[r²SCAN shifted to the HSE06 gap + SOC] Ca2AuP (space group Fm-3m): long-wavelength limit of the optical refractive index n∞ = 5.72, ε∞ = 32.7, real part of the complex refractive index at 589 nm = 3.22, direct absorption edge (α = 1 μm⁻¹) = 0.29 eV, calculated absorption onset energy minus bandgap = 0.10 eV, direct absorption edge (α = 10 μm⁻¹) = 0.81 eV
[r²SCAN+U shifted to the HSE06 gap] CoV3(PO4)6 (space group P1): long-wavelength limit of the optical refractive index n∞ = 2.19, ε∞ = 4.80, real part of the complex refractive index at 589 nm = 2.50, Δn (long-wavelength limit) = 0.065, birefringence at 589 nm = 0.078, direct absorption edge (α = 1 μm⁻¹) = 2.55 eV